crystal; symmetry; theory; remark; result
C14H11AgN6O3; P-1; r2SCAN+rVV10; -; mean atomic volume 10 Å^3/atom
C18H11O7PRe2; #2; r2SCAN+rVV10; -; "average volume of rhenium atoms by Bader partitioning 15.3 Å3; average volume of hydrogen atoms by Bader partitioning 6.6 Å3; average volume of carbon atoms by Bader partitioning 11.0 Å3; average volume of phosphorus atoms by Bader partitioning 10.6 Å3; average volume of oxygen atoms by Bader partitioning 19.5 Å3"
La2NiRh4Sn3; P-4m2; DFT-r2SCAN; -; "Vzz(La) 2.78 ×10²¹ V/m²; EFG asymmetry parameter η at the La site 0.19; magnitude of CQ(La) 13.9 MHz; La NQR frequency ν_NQR (highest line) 2.96 MHz; Vzz(Ni) -0.08 ×10²¹ V/m²; EFG asymmetry parameter η at the Ni site 0.00"
LiAg2IBr6; #1; r2SCAN+rVV10; -; splitting of the top two valence bands 0.36 eV
Sc-Rh-Zn compound Sc3Rh2Zn; #123; DFT-r2SCAN; -; "Vzz(Rh) -1.04 ×10²¹ V/m²; EFG asymmetry parameter η at the Rh site 0.00; Vzz(Zn) 1.71 ×10²¹ V/m²; EFG asymmetry parameter η at the Zn site 0.00; magnitude of CQ(Zn) 5.06 MHz; Zn NQR frequency ν_NQR (highest line) 1.52 MHz"
Ti3Te4Se2; P3m1; r2SCAN+rVV10; metallic, and in good metals electrons carry most of the heat; "bulk modulus divided by modulus of rigidity 1.53; longitudinal sound velocity 3.19 km/s; speed of sound (transverse waves) 1.89 km/s; Debye sound velocity vD 2.09 km/s; T_Debye 211 K; amorphous limit of the lattice thermal conductivity 0.44 W m⁻¹ K⁻¹"
vanadium phosphide (V5P3); #193; DFT-r2SCAN; -; θCW -96 K
Ca-Mg-Ga-Al compound CaMgGa2Al; #119; DFT-r2SCAN; -; formation energy per atom -0.4 eV/atom
C10H16N6O4S; #2; r2SCAN+rVV10; -; "Vzz(S) -1.81 ×10²¹ V/m²; EFG asymmetry parameter η at the S site 0.19; magnitude of CQ(S) 3.04 MHz; S NQR frequency ν_NQR (highest line) 1.53 MHz"
Zr-Nb compound ZrNb2; #139; DFT-r2SCAN; -; "dNN(Nb–Nb) 2.77 Å; dNN(Zr–Nb) 3.05 Å"
TlCeAuSe3; Cmcm; r2SCAN+rVV10; -; "Vzz(Tl) -3.70 ×10²¹ V/m²; EFG asymmetry parameter η at the Tl site 0.99"
potassium lithium silver chloride (KLiAg2Cl6); #1; r2SCAN+rVV10; -; "Ag 4d contribution to N(EF) in states per eV per Ag atom 0.16; Cl 3p contribution to N(EF) in states per eV per Cl atom 0.10"